First-principles data

At the r²SCAN level, O_i in an m-HfO2(001) stack with Ti3AlC(001) electrodes on both sides (2.1 Å from the outermost electrode layer at interface 2, areal density 7.5×10¹³ cm⁻²) (remark: one site in one model) shows an electron transfer to the electrode from the defect (QTAIM/Bader), number of electrons of -0.45, a shortest interatomic distance from the O atom to a bonded neighbor, Hf of 2.04 angstrom and a Bader charge on O of -1.36 e.